Computed values

* Li₈SrCdB₄O₁₂ (P2/m, No. 10): PBE+D3(BJ) me* 0.72 mₑ
* CdZn₂SeTe₂ (Cm, No. 8), (010)-plane biaxial strain: -2.4%: GGA-PBEsol me* 0.08 mₑ
* ordered Mg₀.₅Zn₀.₅O (P-3m1, No. 164), uniaxial strain ε = -1.2% along [11-20]: r²SCAN+D3(BJ)-ATM me* 0.35 mₑ
* Cd₄SSe₂Te (P3m1, No. 156): r²SCAN me* 0.10 mₑ
* MgGeO2 (Pm): DFT-LDA me* 0.38 mₑ
* La₂YAlO₆ (P-6m2, No. 187): optB88-vdW (remark: doubtful) me* 0.77 mₑ
* MgSnGe₂N₄ (Cm, No. 8), under 10 GPa pressure: r²SCAN me* 0.61 mₑ
* Al2SbAs (R3m): GGA-PBE me* 0.09 mₑ
* B3N2P (Cm), +2.4% uniaxial strain along [010]: GGA-PBEsol me* 0.47 mₑ
* SnCdO₂ (P4mm, No. 99): mBJ me* 0.42 mₑ
* Pb3Hg2S5 (C2/m): vdW-DF-cx me* 0.28 mₑ
* ZnCO₃ (R-3c, No. 167), keeping the CdCO₃ lattice: DFT-LDA me* 0.60 mₑ
* Y₂SiGeO₇ (Cm, No. 8), uniaxial strain ε = -1% along [010]: GGA-PBEsol me* 0.47 mₑ
* Sc₃GaAl₂N₆ (Cm, No. 8): r²SCAN me* 1.09 mₑ
* Ga₅AlP₆ (C222, No. 21), (001)-plane biaxial strain: +1.2%: r²SCAN me* 0.31 mₑ
* YScHf₂O₇ (C2, No. 5): optB88-vdW me* 0.52 mₑ
* SnZnO₂ (P4mm, No. 99): vdW-DF me* 0.38 mₑ
* SrCaZr₂O₆ (Cmmm, No. 65), keeping the BaCaZr₂O₆ lattice: r²SCAN me* 0.57 mₑ
* HfSnS3Se (P3m1), -1.2% uniaxial strain along [1-100]: r²SCAN+rVV10 (remark: doubtful) me* 0.45 mₑ
* InGa₅Al₂S₈ (P3m1, No. 156): r²SCAN+D3(BJ) me* 0.85 mₑ
* Pb₂Zn₂S₃Se (P3m1, No. 156): AM05+U me* 0.72 mₑ
* wurtzite MgO (P6₃mc, No. 186), under 1.5 GPa pressure: SCAN me* 0.37 mₑ
* ordered Ge₀.₁₈₇₅Si₀.₈₁₂₅ (Cm, No. 8), biaxially strained by +1.6% in the (001) plane, cell otherwise fixed: GLLB-SC me* 0.28 mₑ
* ZrGe₂SiO₈ (Imm2, No. 44), under 4 GPa pressure: GGA-PBE me* 0.31 mₑ
* ordered Sn₀.₂Si₀.₈C (I-4, No. 82): GGA-PBE (remark: doubtful) me* 0.30 mₑ
* ordered AgCl₀.₆I₀.₄ (Immm, No. 71), (001)-plane biaxial strain: +1%: GFN1-xTB (tight binding) me* 0.54 mₑ
* ScPb2NbO6 (Amm2), -1.5% biaxial strain in the (100) plane: GGA-PBEsol (remark: doubtful) me* 1.00 mₑ
* Ga8P3As5 (P2): GGA-PBEsol me* 0.06 mₑ
* Y6ScInN8 (C2/m), +1.5% uniaxial strain along [100]: r²SCAN me* 0.29 mₑ
* InGaAl2O6 (R3), +3% uniaxial strain along [11-20], other dimensions held: GGA-PBE me* 0.28 mₑ
* BiCuSeO (P4/nmm, No. 129), biaxially strained by -3% in the (110) plane, cell otherwise fixed: DFT-LDA me* 0.19 mₑ
* InGaO₃ (R32, No. 155), (0001)-plane biaxial strain: +1%: GGA-PBEsol me* 0.17 mₑ